First-principles data

monoclinic CrSr₂SbO₆(312̄) surface (C2/m) by r2SCAN+U → surface energy 1.46 J/m2
chalcopyrite SnCdAs₂(110) surface (I4̄2d) by r2SCAN → surface energy 0.56 J/m2
spinel Cr₂MgO₄(100) surface by PBEsol → surface energy 1.44 J/m2
L10-ordered GaMn(100) surface by r2SCAN → surface energy 1.51 J/m2